- gaseous Rh(CH3CH(CH3)O)F5: PW6B95-D3(BJ)//ωB97X-D3(BJ) (remark: spin-contaminated; a ground state's spin is unsure; a species has a lower, rearranged form) energy of the quartet relative to the doublet -0.2 kJ/mol